Sc₃HfN₄ (space group No. 65)
functional: r2SCAN
E_form: -2.18 eV atom⁻¹

YIrSn (space group No. 62)
functional: r2SCAN
E_form: -0.91 eV atom⁻¹

MoSiB (space group No. 63)
functional: r2SCAN
E_form: -0.29 eV atom⁻¹

LiScBr₄ (space group No. 10)
functional: r2SCAN+rVV10
E_form: -1.87 eV atom⁻¹

YHfSn (space group I4/mmm)
functional: r2SCAN
E_form: -0.60 eV atom⁻¹

Mg₇ReO₆(O₂)₅ (space group No. 1)
functional: r2SCAN
E_form: -1.76 eV atom⁻¹

Mg7Ta16AsO48 (space group Fmmm)
functional: HSE06
E_form: -2.87 eV atom⁻¹

Li₂MgAl₅ (space group No. 139)
functional: r2SCAN
E_form: -0.06 eV atom⁻¹

Bi₈In₄Nb₃TcO₂₈ (space group No. 1)
functional: r2SCAN
E_form: -1.85 eV atom⁻¹

trirutile-type NiTa₂O₆
functional: r2SCAN+U+rVV10
E_form: -2.77 eV atom⁻¹

Mn₁₆Cr₇RhO₃₂ (space group No. 2)
functional: HSE06
E_form: -2.07 eV atom⁻¹

Sc2GeP (space group Cmcm)
functional: HSE06
E_form: -1.27 eV atom⁻¹

MnNi₄ (space group No. 87)
functional: r2SCAN+rVV10
E_form: -0.11 eV atom⁻¹

Co₅Sn₇ (space group No. 107)
functional: r2SCAN
E_form: 0.08 eV atom⁻¹

CdAl₂O₄ (space group No. 160)
functional: r2SCAN
E_form: -2.66 eV atom⁻¹
observed: CdAl2O4 (cubic): formation enthalpy = -1916.9 kJ/mol, or -2.8382 eV/atom (298 K)

Hf5Te (space group C2/m), no spin
functional: r2SCAN
E_form: -0.15 eV atom⁻¹

BaBiO2Cl (space group Cmcm)
functional: r2SCAN+rVV10
E_form: -2.30 eV atom⁻¹

ordered GeTe₀.₅S₀.₅ (space group No. 11)
functional: r2SCAN
E_form: -0.08 eV atom⁻¹

Ti₅Si₂Sb (space group No. 140)
functional: PBEsol
E_form: -0.76 eV atom⁻¹

AgZn₂AlTe₄ (space group No. 121)
functional: HSE06+D3
E_form: -0.45 eV atom⁻¹

Ca7Cu16CrS16 (space group C2/m)
functional: r2SCANh
E_form: -1.07 eV atom⁻¹

Y₂Mg₃In₃ (space group No. 47)
functional: r2SCAN+rVV10
E_form: -0.43 eV atom⁻¹

Li₆Er(BO₃)₃ (space group No. 14)
functional: r2SCAN
E_form: -2.68 eV atom⁻¹

perovskite YCrO₃
functional: r2SCAN+U+rVV10
E_form: -3.24 eV atom⁻¹

Zr₄Al₃ (space group No. 191)
functional: r2SCAN
E_form: -0.51 eV atom⁻¹

Sr₂Mg₂P₃ (space group No. 12)
functional: r2SCAN+rVV10
E_form: -1.16 eV atom⁻¹

PuTl₇ (space group No. 225)
functional: r2SCAN
E_form: -0.08 eV atom⁻¹

SrMg₆Sn₂ (space group No. 123)
functional: r2SCAN
E_form: -0.26 eV atom⁻¹

TaAl₂ (space group No. 62)
functional: r2SCAN
E_form: -0.32 eV atom⁻¹

perovskite CaZrS₃
functional: r2SCAN
E_form: -2.04 eV atom⁻¹

Zr4CN (space group C2/m)
functional: r2SCAN
E_form: -1.02 eV atom⁻¹

SrGa₂As₂ (space group No. 194)
functional: r2SCAN
E_form: -0.78 eV atom⁻¹